DFT results

[PBEsol] W substituting for Al at the Σ5 (310)[001] symmetric tilt grain boundary in θ-CuAl2, number of solute atoms per unit GB area = 1.1 nm⁻² (remark: not checked against measurements; may include another fault beside the boundary): lowest segregation energy relative to the same kind of site in bulk CuAl₂ (negative if bound) = -0.51 eV